The (103) surface of TlAgCd2Se4 (I-42m) was studied in r²SCAN, where its surface energy σ equals 0.39 J m⁻².
Mn₂LuSiN (Cmcm) was studied in r²SCAN, where its average volume per atom equals 13.7 Å^3/atom.
Within r²SCAN, the Ta₂C (10-10) surface (P6₃mc) is found to have an electron work function of 4.34 eV.
Within PBEsol, GaCu₂Ba (R-3m) is found to have an average volume per atom of 21.8 Å^3/atom.